DFT results

## cubic GaLiCs2Cl6 (Fm-3m), at 1 GPa
DFT-r2SCAN results
lowest optical phonon at the zone centre (negative if imaginary): 62.98 cm⁻¹
mean electronic relative permittivity: 3.077
long-wavelength refractive index (mean over directions): 1.754
birefringence (extraordinary less ordinary index): 0.000

## trigonal SnAl2Fe3 (P-3m1)
DFT-PBEsol results
lowest optical phonon at the zone centre (negative if imaginary): 158.4 cm⁻¹